DFT results

* V6SnP (vanadium tin phosphide) [#200]: r2SCAN number of electrons in occupied 3d states per V atom 4.1, vanadium 3d band centre (filled states only, Fermi level at zero) -1.43 eV, number of electrons in occupied 5s states per Sn atom 1.3, tin 5s band centre (filled states only, Fermi level at zero) -8.83 eV, number of electrons in occupied 5p states per Sn atom 3.2, tin 5p band centre (filled states only, Fermi level at zero) -3.48 eV
* La2Ag3Zn2 intermetallic [#63]: r2SCAN number of electrons in occupied 3d states per Zn atom 10, zinc 3d band centre (filled states only, Fermi level at zero) -7.42 eV
* Ba2PdAuSb2 (barium palladium gold antimonide) [#187]: r2SCAN+rVV10 number of electrons in occupied 5p states per Ba atom 6.0, barium 5p band centre (filled states only, Fermi level at zero) -13.38 eV, number of electrons in occupied 4d states per Pd atom 9.5, palladium 4d band centre (filled states only, Fermi level at zero) -2.40 eV, number of electrons in occupied 5d states per Au atom 9.7, gold 5d band centre (filled states only, Fermi level at zero) -4.59 eV
* Cs2KWF6 (cesium potassium tungsten fluoride) [#166]: r2SCAN+U number of electrons in occupied 2p states per F atom 5.7, VBM-referenced center of mass of the occupied F 2p partial DOS -5.00 eV
* CoP3O9 [#2]: r2SCAN+U number of electrons in occupied 3d states per Co atom 6.7, VBM-referenced center of mass of the occupied Co 3d partial DOS -4.98 eV, number of electrons in occupied 3p states per P atom 1.1, VBM-referenced center of mass of the occupied P 3p partial DOS -6.05 eV, number of electrons in occupied 2p states per O atom 5.0, VBM-referenced center of mass of the occupied O 2p partial DOS -3.31 eV
* Zr3Ti3NiAs2 (zirconium titanium nickel arsenide) [#189]: r2SCAN number of electrons in occupied 4d states per Zr atom 3.3, zirconium 4d band centre (filled states only, Fermi level at zero) -1.94 eV, number of electrons in occupied 3d states per Ti atom 2.9, titanium 3d band centre (filled states only, Fermi level at zero) -1.38 eV, number of electrons in occupied 3d states per Ni atom 8.7, nickel 3d band centre (filled states only, Fermi level at zero) -2.68 eV
* Pb3US6 (lead uranium sulfide) [#14]: r2SCAN+rVV10 number of electrons in occupied 6s states per Pb atom 1.9, VBM-referenced center of mass of the occupied Pb 6s partial DOS -6.93 eV, number of electrons in occupied 6p states per Pb atom 1.5, number of electrons in occupied 6d states per U atom 2.9, number of electrons in occupied 5f states per U atom 2.8, VBM-referenced center of mass of the occupied U 5f partial DOS -1.58 eV
* Ti4Ir5In intermetallic [#123]: r2SCAN number of electrons in occupied 5p states per In atom 2.3, indium 5p band centre (filled states only, Fermi level at zero) -4.89 eV
* H5O9KS2 [#14]: r2SCAN number of electrons in occupied 2p states per O atom 4.9, VBM-referenced center of mass of the occupied O 2p partial DOS -3.07 eV
* AlBi2Te2BrCl4 [#15]: r2SCAN+rVV10 number of electrons in occupied 6s states per Bi atom 1.9, VBM-referenced center of mass of the occupied Bi 6s partial DOS -10.32 eV, number of electrons in occupied 6p states per Bi atom 2.4, number of electrons in occupied 3p states per Al atom 1.5, number of electrons in occupied 5s states per Te atom 1.9, VBM-referenced center of mass of the occupied Te 5s partial DOS -10.26 eV
* V10Si6B [#162]: r2SCAN number of electrons in occupied 3d states per V atom 4.1, vanadium 3d band centre (filled states only, Fermi level at zero) -2.19 eV, number of electrons in occupied 3p states per Si atom 3.0, silicon 3p band centre (filled states only, Fermi level at zero) -3.91 eV, number of electrons in occupied 2p states per B atom 2.6, boron 2p band centre (filled states only, Fermi level at zero) -3.35 eV
* Ag5Cl2F5 [#2]: r2SCAN number of electrons in occupied 4d states per Ag atom 9.7, silver 4d band centre (filled states only, Fermi level at zero) -2.28 eV, number of electrons in occupied 3p states per Cl atom 5.5, chlorine 3p band centre (filled states only, Fermi level at zero) -3.44 eV, number of electrons in occupied 2p states per F atom 5.7, fluorine 2p band centre (filled states only, Fermi level at zero) -3.91 eV
* MnRhSb (manganese rhodium antimonide) [#216]: r2SCAN number of electrons in occupied 3d states per Mn atom 5.5, manganese 3d band centre (filled states only, Fermi level at zero) -2.85 eV, number of electrons in occupied 4d states per Rh atom 8.6, rhodium 4d band centre (filled states only, Fermi level at zero) -2.72 eV, number of electrons in occupied 5s states per Sb atom 1.6, antimony 5s band centre (filled states only, Fermi level at zero) -9.98 eV
* CaLaNi2In4 intermetallic [#38]: r2SCAN number of electrons in occupied 5d states per La atom 2.3, lanthanum 5d band centre (filled states only, Fermi level at zero) -2.35 eV, number of electrons in occupied 4f states per La atom 0.2, lanthanum 4f band centre (filled states only, Fermi level at zero) -1.50 eV, number of electrons in occupied 3d states per Ni atom 8.9, nickel 3d band centre (filled states only, Fermi level at zero) -1.66 eV
* B4TeO8 [#15]: r2SCAN number of electrons in occupied 2p states per B atom 1.1, VBM-referenced center of mass of the occupied B 2p partial DOS -6.02 eV, number of electrons in occupied 5s states per Te atom 1.6, VBM-referenced center of mass of the occupied Te 5s partial DOS -8.48 eV, number of electrons in occupied 5p states per Te atom 1.9, VBM-referenced center of mass of the occupied Te 5p partial DOS -4.41 eV
* Y2Co2Zn intermetallic [#127]: r2SCAN number of electrons in occupied 4d states per Y atom 2.3, yttrium 4d band centre (filled states only, Fermi level at zero) -2.07 eV, number of electrons in occupied 3d states per Co atom 7.9, cobalt 3d band centre (filled states only, Fermi level at zero) -2.06 eV, number of electrons in occupied 3d states per Zn atom 9.9, zinc 3d band centre (filled states only, Fermi level at zero) -7.13 eV
* Cu2Au6Al intermetallic [#136]: r2SCAN number of electrons in occupied 3d states per Cu atom 9.8, copper 3d band centre (filled states only, Fermi level at zero) -2.52 eV, number of electrons in occupied 5d states per Au atom 9.7, gold 5d band centre (filled states only, Fermi level at zero) -4.88 eV, number of electrons in occupied 3p states per Al atom 2.6, aluminum 3p band centre (filled states only, Fermi level at zero) -4.75 eV
* γ-GeSe [#186]: r2SCAN+rVV10 number of electrons in occupied 4s states per Ge atom 1.6, VBM-referenced center of mass of the occupied Ge 4s partial DOS -8.66 eV, number of electrons in occupied 4p states per Ge atom 2.2, number of electrons in occupied 4p states per Se atom 4.3, VBM-referenced center of mass of the occupied Se 4p partial DOS -4.23 eV
* Sc2Cs2TeSe3 [#156]: r2SCAN+rVV10 number of electrons in occupied 5p states per Cs atom 6.0, VBM-referenced center of mass of the occupied Cs 5p partial DOS -9.47 eV, number of electrons in occupied 3d states per Sc atom 1.6, number of electrons in occupied 5s states per Te atom 1.8, VBM-referenced center of mass of the occupied Te 5s partial DOS -10.55 eV, number of electrons in occupied 5p states per Te atom 4.9
* TiNb5Sn2 [P-4m2]: r2SCAN number of electrons in occupied 5p states per Sn atom 2.9, tin 5p band centre (filled states only, Fermi level at zero) -3.16 eV
* C15H18O3 [#5]: r2SCAN+rVV10 number of electrons in occupied 2p states per C atom 2.7, VBM-referenced center of mass of the occupied C 2p partial DOS -5.14 eV, number of electrons in occupied 1s states per H atom 0.7, VBM-referenced center of mass of the occupied H 1s partial DOS -5.52 eV, number of electrons in occupied 2p states per O atom 4.5, VBM-referenced center of mass of the occupied O 2p partial DOS -4.49 eV
* TeOF2 [#4]: r2SCAN+rVV10 number of electrons in occupied 5s states per Te atom 1.5, VBM-referenced center of mass of the occupied Te 5s partial DOS -7.46 eV, number of electrons in occupied 5p states per Te atom 1.6, VBM-referenced center of mass of the occupied Te 5p partial DOS -4.23 eV, number of electrons in occupied 2p states per O atom 5.0, VBM-referenced center of mass of the occupied O 2p partial DOS -2.61 eV
* AgHg2GaSe4 [I-42m]: r2SCAN+rVV10 number of electrons in occupied 4p states per Ga atom 1.7, number of electrons in occupied 4p states per Se atom 4.8, selenium 4p band centre (filled states only, Fermi level at zero) -2.79 eV
* KNpS2O8 [#2]: r2SCAN+U number of electrons in occupied 3p states per S atom 1.2, VBM-referenced center of mass of the occupied S 3p partial DOS -8.23 eV, number of electrons in occupied 2p states per O atom 4.8, VBM-referenced center of mass of the occupied O 2p partial DOS -4.90 eV